compound	system	functional	remark	elastic stiffness C11 [GPa]	elastic stiffness C22 [GPa]	elastic stiffness C33 [GPa]	elastic stiffness C23 [GPa]	elastic stiffness C13 [GPa]	elastic stiffness C12 [GPa]
N-doped Pca2₁ HfO2 with N substituting on 3.12% of the anion sublattice and compensating O vacancies on 1.56% of O sites	single-domain (001)-oriented film, +2% biaxial strain, Hf32O61N2 supercell, axis 1 along the long axis, axis 3 along the polarization referenced to fluorite	r²SCAN	not checked against measurements	252	379	379	113	69	76